{"compound": "(2 1 0) aluminum antimonate surface", "space_group": "P-42_1m", "method": "DFT (r2SCAN)", "remark": "may be polar", "surface energy [J/m2]": 1.67}
{"compound": "Sr-Cu-Al compound SrCu2Al2", "space_group": "I4/mmm", "system": "(1 1 2) facet", "method": "DFT (r2SCAN)", "surface energy [J/m2]": 0.97}
{"compound": "B2 NiSi", "space_group": "Pm-3m", "system": "(111) surface, no spin", "method": "DFT (r2SCAN)", "surface energy [J/m2]": 0.61}
{"compound": "CsRbSn2P2 (cesium rubidium tin phosphide)", "space_group": "P3m1", "system": "(0001) facet", "method": "DFT (r2SCAN)", "remark": "may be polar", "surface energy [J/m2]": 0.32}
{"compound": "GaAl3Sb4", "space_group": "Pmn21", "system": "(110) surface", "method": "r²SCAN+rVV10", "surface energy [J/m2]": 0.67}
{"compound": "(0 0 1) Ag2HgSiSeS3 surface", "space_group": "Cm", "method": "DFT (r2SCAN)", "surface energy [J/m2]": 0.30}
{"compound": "Ba2AuO3 (barium gold oxide)", "space_group": "Immm", "system": "(1 1 0) facet", "method": "r²SCAN+rVV10", "remark": "perhaps lowered by a distortion", "surface energy [J/m2]": 0.66}
{"compound": "Mo-Zn compound Mo3Zn", "space_group": "Pm-3n", "system": "(1 1 1) facet", "method": "DFT (r2SCAN)", "surface energy [J/m2]": 2.89}